Simulation summary

We ran a learned potential, on slabs that it relaxed and DFT didn't on Be4Mg3P4H2 (space group R-3m, #166) and found that its average surface energy of the equilibrium crystal shape from slabs relaxed with a machine-learned potential rather than DFT is 0.68 J/m², its surface area share of the dominant form in the equilibrium morphology (slabs relaxed by ML potential, not DFT) is 69 %, its flatness of the Wulff construction from slabs optimized with a machine-learned interatomic potential and not with DFT is 1.15, its Wulff shape elongation (MLIP-relaxed slabs, no DFT relaxation) is 1 and its sphericity of the equilibrium crystal shape from slabs relaxed with a machine-learning potential rather than DFT is 0.87.